Computed values

Formula & Symmetry & System & Theory & Remark & Result \\
\hline
SiO$_{2}$(101) surface (α-cristobalite) bearing 4.9 OH/nm² as single silanols & - & reaction O-TaCl4* + BH3 → O-TaHCl3* + BH2Cl (ligand swap with a co-reactant; following O-H* + TaCl5 → O-TaCl4* + HCl; the grafted Ta is bonded to one O and one OH of the surface), slab model with a 1.63 nm² lateral cell & transition-state theory on ωB97M-V//r²SCAN+rVV10 & not checked against measurements; the products lie above the transition state; the saddle may be that of another motion & log10 of the rate constant of crossing the barrier in s⁻¹ (from the adsorbed state, 300 °C) 6.9; log10 of the rate constant of crossing the barrier in s⁻¹ (from the adsorbed state, 400 °C) 8.2 \\
gaseous AlF3(PMe3) & - & name: trifluoro(trimethylphosphine)aluminium & ωB97M-V//ωB97X-D3(BJ) & not checked against measurements; the ion is at best metastable; a dipole-bound anion wouldn't show in this basis & adiabatic electron affinity (the anion is in loosely held pieces) -0.35 eV \\
RuO$_{4}$ on the diamond (100) (2×1) reconstructed surface with each dimer atom capped by one H & - & not dissociated, surface concentration 0.99E14 cm-2 & r²SCAN+rVV10 & the gap nearly closes, so it's sensitive to the cell and method & deformation energy of the surface 0.00 eV; deformation energy of the adsorbate 0.01 eV; interaction energy of the deformed adsorbate and surface -0.46 eV; nonlocal dispersion term of the adsorption energy -0.23 eV; zero-point energy change on adsorption 0.00 eV; highest harmonic wavenumber of the adsorbate 974 cm-1 \\
substitutional S on the Mo sublattice at the (211) twin boundary in C11b MoSi$_{2}$ & - & 1 solute atom per 0.85 nm² & r2SCAN & not checked against measurements & Rice-Wang change in the work of separation per solute atom (negative if embrittling) (solute at its most stable site on either fracture surface) -3.27 eV; change in the work of separation per area (solute at its most stable site on either fracture surface) -0.61 J/m²; free-surface segregation energy from a substitutional site in bulk MoSi2 (negative if bound) (solute at its most stable site on either fracture surface) -5.67 eV \\
amorphous In-Ga-Zn oxide (In:Ga:Zn = 1:1:4) & - & O atom (of a hydroxyl; neighbours Zn at 2.07 Å (which has 4 O), In at 2.22 Å (5 O); H at 0.998 Å; 1.0 Å from the defect) at interstitial H (charge +1; as a hydroxyl; nearest metals Zn at 2.5 Å, In at 2.6 Å, Ga at 2.7 Å, In at 2.8 Å and Zn at 2.9 Å) & r²SCAN with a full core hole & such values missed their lab check; a learned potential made the glass & shift of the onset of the O K-edge absorption (relative to the same atom without the defect) 1.24 eV; shift of the centroid of the O K-edge absorption (relative to the same atom without the defect) 0.69 eV \\
CH$_{2}$OH(ads) → CHOH(ads) + H(ads) on Si-terminated C54-phase TiSi$_{2}$(111) & - & - & RPBE//rev-vdW-DF2 & not checked against measurements & reaction energy (each species adsorbed separately) 0.63 eV \\
gaseous MoOF3 & - & - & PBE0-D3(BJ) & - & dipole moment 1.33 D; HOMO energy -7.37 eV; calculated HOMO-LUMO gap 3.67 eV; zero-point energy 23.8 kJ/mol; standard entropy at 298 K 349 J/(mol K); harmonic wavenumber of the strongest infrared band 688 cm-1 \\
a free-standing (111) film of 5 cation layers cut from monoclinic (P21/c) Hf0.5Zr0.5O2 & - & Hf and Zr in alternate planes, with 2 H2O taken up on each face per 49 Å² cell & r²SCAN+rVV10 & not checked against measurements; sensitive to the arrangement of H & mean bond length of O bound to 2 cations (at the face with the lower vacuum level) 2.07 Å; mean Bader charge of O bound to 2 cations (at the face with the lower vacuum level) -1.32 e; mean bond length of O bound to 3 cations (at the face with the lower vacuum level) 2.13 Å; mean Bader charge of O bound to 3 cations (at the face with the lower vacuum level) -1.32 e; mean bond length of O bound to 4 cations (at the face with the lower vacuum level) 2.20 Å; mean Bader charge of O bound to 4 cations (at the face with the lower vacuum level) -1.35 e \\
dissociation of adsorbed SiHBr into SiBr* and H* on Si-terminated TaSi$_{2}$(10$\bar{1}$2) & - & - & harmonic transition-state theory on optB88-vdW//rev-vdW-DF2 & the same calculation in rev-vdW-DF2 missed its lab check on barriers; the surface itself rearranges & log10 of the forward rate constant in s⁻¹ (200 °C) 11.4; log10 of the forward rate constant in s⁻¹ (300 °C) 11.7; log10 of the forward rate constant in s⁻¹ (400 °C) 11.9 \\
reaction MoBr* + H* → Mo* + HBr* on Mo(110) & - & - & optB88-vdW//rev-vdW-DF2 & this method puts whole depositions too far uphill & reaction energy (each species adsorbed separately) 2.27 eV \\
In-Ga-O in the amorphous phase (In:Ga at. ratio 2:1) & - & O atom (bonded to 3 In and 1 Ga; 2.72 Å from the defect) at interstitial H (charge -1; as H on metal; nearest metals In at 1.9 Å, In at 2.0 Å, In at 2.4 Å, Ga at 2.7 Å and Ga at 3.2 Å) & r2SCAN & not checked against measurements; a learned potential made the glass; usually not the lowest form at this charge; without the cell's charged background, about 0.2 eV higher per unit of positive charge; with the core hole its sign may differ & initial-state O 1s binding-energy shift (relative to its element's mean in the defect-free film) 0.07 eV; initial-state O 1s binding-energy shift (relative to the same atom without the defect) -0.17 eV \\
the aqueous oxidation of the Si-H bond of SiH2F-H by H2O2 & - & 3 further explicit waters, etchant at 1 mol/L, multistep oxidation & LC-ωPBE-D3(BJ)/SMD//B3LYP-D4 & this method missed its lab check; the change with temperature is unreliable & log10 of the Eyring rate per bond in s⁻¹ (80 °C, 1 mol/L of etchant) -6.1 \\
an isolated pair of neutral P and Rb atoms & - & lowest electronic state found, relative to the separate atoms & scalar-relativistic MP2 & not checked against measurements & interaction energy (0.2 Å apart) 10372.0 eV; interaction energy (0.25 Å apart) 6390.5 eV; interaction energy (0.3 Å apart) 4158.6 eV; interaction energy (0.35 Å apart) 2854.8 eV; interaction energy (0.4 Å apart) 2054.7 eV; interaction energy (0.45 Å apart) 1526.1 eV \\
underdense amorphous InGaZnO$_{4}$ of density 5.53 g/cm³ & - & Zn atom (neighbours O at 1.90, 1.96, 1.98 and 2.05 Å; nearest metal Zn at 3.07 Å; 2.46 Å from the defect) at interstitial H (charge +1; as a hydroxyl; nearest metals Zn at 2.5 Å, Zn at 2.5 Å, In at 2.8 Å, Zn at 3.4 Å and In at 3.5 Å) & r2SCAN & not checked against measurements; a learned potential made the glass; without the cell's charged background, about 0.2 eV higher per unit of positive charge; with the core hole its sign may differ & initial-state Zn 1s binding-energy shift (relative to its element's mean in the defect-free film) 0.01 eV; initial-state Zn 1s binding-energy shift (relative to the same atom without the defect) 0.58 eV \\
Ir(CH$_{2}$CHCH$_{2}$)(CO)$_{3}$* + O* → Ir(CH$_{2}$CHCH$_{2}$)(CO)$_{2}$* + CO$_{2}$* step on the (111) surface of Ir & - & - & RPBE//rev-vdW-DF2 & a bond is so stretched that an adsorbate may be little more than its pieces; a ligand is bound by another atom than usual; a lower path, on which other bonds change too, may exist; only an estimate, as no saddle converged; further bonds break past the saddle & activation barrier from the separately adsorbed reactants 1.12 eV \\
AlMe3 adsorbed on bare monoclinic WO3(001) & - & not dissociated, surface concentration 0.92E14 cm-2 & HSE06-D3//r²SCAN+rVV10 & not checked against measurements; the gap nearly closes, so it's sensitive to the cell and method; at best metastable, as a reacted form is lower in r2SCAN+rVV10 & adsorption energy (against half a free Al2Me6 molecule) -0.57 eV \\
CF$_{3}$/NiAl(110), clean surface & - & not dissociated, surface concentration 1.08E14 cm-2 & rev-vdW-DF2 & at best metastable, as a reacted form is lower in r2SCAN+rVV10 & shortest bond from adsorbate C to surface Al 2.09 Å \\
CuCl(CO) → Cu(CO) + Cl (gas phase) & - & - & PBE0-D3(BJ)//ωB97X-D3(BJ) & not checked against measurements & bond dissociation energy at 0 K 4.90 eV \\
tetragonal zirconium dioxide & P4$_{2}$/nmc & tetragonal structure, in shear on (010) along [001], other stresses relaxed & PBEsol & not checked against measurements & engineering shear strain at the peak stress 5.2 % \\
hydroxylated bixbyite In2O3(111), with 3.4 bridging OH per nm² & - & S atom (in C2H5S; bonded to C, and to In of the surface; accepting 2 H bonds from O) of reacted EtSH (split into C2H5S (on In) and H (on O)), coverage 0.56 per nm² & HSE06 ΔSCF on r²SCAN+rVV10 geometries & not checked against measurements; other products may be lower & core-level S 2p3/2 binding-energy shift (relative to S bonded to H and C in gaseous EtSH) -3.30 eV \\
TaO(OH)$_{3}$(H$_{2}$O)$_{2}$(aq) + H⁺ + HSO$_{4}$⁻ = Ta(SO$_{4}$)(OH)$_{3}$(H$_{2}$O)$_{2}$(aq) + H$_{2}$O & - & ligand, in any protonation state: sulfate & ωB97M-V/C-PCM//B3LYP-D4 with no outer waters and a literature proton hydration energy & not checked against measurements, and ωB97M-V/SMD's mean absolute error on binding constants is 8.1 log units & log10 of the equilibrium constant at 25 °C 7.1 \\
multilayer MoS$_{2}$ with 6 layers in AbA–BcB–AbA–BcB–AbA–BcB registry & - & stacking notation starts at the bottom, capitals mark anions & r²SCAN+rVV10 & not checked against measurements & calculated band gap 1.08 eV \\
CH$_{3}$C(C)CHC(C)CH$_{3}$* dissociation to CH$_{3}$C(C)CHC(C)CH$_{2}$* + H* on O/Ru(0001) with 3.9 O atoms/nm² & - & slab area 1.02 × 10⁻¹⁴ cm² per cell & harmonic transition-state theory on r²SCAN+rVV10//rev-vdW-DF2 & the same calculation in rev-vdW-DF2 missed its lab check on clean surfaces' barriers; the layer rearranges into a higher form than its reference, and a lower one may exist & log10 of the forward rate constant in s⁻¹ (200 °C) 2.3; log10 of the forward rate constant in s⁻¹ (300 °C) 4.1; log10 of the forward rate constant in s⁻¹ (400 °C) 5.4; log10 of the backward rate constant in s⁻¹ (300 °C, per site at unit coverages) 7.5 \\
single interstitial Li atom in a-Al$_{2}$O$_{3}$ & - & q = +1, mean over supercells & DD-PBE0 on r²SCAN geometries & not checked against measurements; a learned potential made the glass & barrier to migrate 10 Å from its lowest site 1.93 eV \\
isolated neutral Mn–La atom pair & - & lowest-energy state found, classical scattering from the repulsive branch, as a function of c.m. collision energy & scalar-relativistic LDA & not checked against measurements & momentum-transfer cross section (at 100 eV) 3.95 Å²; momentum-transfer cross section (at 300 eV) 2.62 Å²; momentum-transfer cross section (at 1000 eV) 1.48 Å²; momentum-transfer cross section (at 3000 eV) 0.790 Å² \\
an O vacancy near the interface of amorphous SiO2 on amorphous InGaZnO4 (model 2) & - & 3.2 Å into the amorphous InGaZnO4 from interface 1, total charge +1, reaction: H in the O vacancy → the vacancy + H on a nearby anion & r²SCAN + transition-state theory with a kT/h prefactor & one path at one site in one model; not checked against measurements & log10 of the zero-point-corrected forward rate per second (at 125 °C) -3.8; log10 of the zero-point-corrected forward rate per second (at 400 °C) 3.3; log10 of the zero-point-corrected reverse rate per second (at 125 °C) 9.0; log10 of the zero-point-corrected reverse rate per second (at 400 °C) 10.8 \\
MnCl$_{2}$ (10$\bar{1}$4) surface & - & reaction Mn* + 2 Cl* + CH4(g) → Mn vacancy + MnCl(CH3)(g) + HCl(g) at a top Mn atom (originally bonded to 5 Cl), periodic surface cell, 1.58 nm² in area & RPBE//r²SCAN+rVV10 & r2SCAN+rVV10 missed its lab check on which materials etch & overall reaction energy per atom removed 3.07 eV \\
Rh(CH$_{2}$CHCH) adsorbed on Si-terminated MnP-type RhSi(011) (axes b < a < c) & - & - & optB88-vdW//rev-vdW-DF2 & the same calculation in rev-vdW-DF2 missed its lab check & formation energy (against Rh(s), CH4(g) and H2(g)) 2.97 eV \\
Si$_{2}$H$_{6}$* decomposition to SiH$_{3}$SiH$_{2}$* + H* over Ni/Si-terminated NiSi(111) with 2.6 atoms/nm² of predeposited silicon & - & slab area 1.16 × 10⁻¹⁴ cm² per cell & r²SCAN+rVV10//rev-vdW-DF2 & the same calculation in rev-vdW-DF2 missed its lab check on clean surfaces' barriers & activation barrier from the adsorbed reactant 0.23 eV; reverse activation barrier from the separately adsorbed products 1.19 eV; energy of the transition state relative to the gas-phase reactant -0.14 eV \\
perovskite SrTiO3 with 1 Ti vacancy and 2 O vacancies in 8 formula units & - & lowest arrangement found, stress-free, space group P1, pseudocubic axes a ≤ b ≤ c, single domain at 0 K and fixed strain & PBEsol & the same calculation in r2SCAN+rVV10 missed its lab check; the cell is polar, so this may be a frozen ferroelectric's response; omits the quantum motion that keeps real SrTiO3 non-polar & mean static permittivity 104; static permittivity along a 131; static permittivity along b 100; static permittivity along c 81.4 \\
ferroelectric LiTaO3 & R3c & In on Ta's site & DD-RSH-CAM & - & transition level above valence band (+4/+3) 1.35 eV; transition level below conduction band (+4/+3) 5.27 eV; transition level above valence band (+3/-1) 2.08 eV; transition level below conduction band (+3/-1) 4.54 eV; transition level above valence band (-1/-2) 2.20 eV; transition level below conduction band (-1/-2) 4.42 eV \\
gas-phase dissociation SnH3(OSiMe3)⁺ → SnH3⁺ + OSiMe3 & - & - & ωB97M-V//ωB97X-D3(BJ) & not checked against measurements & dissociation energy at 0 K 2.73 eV \\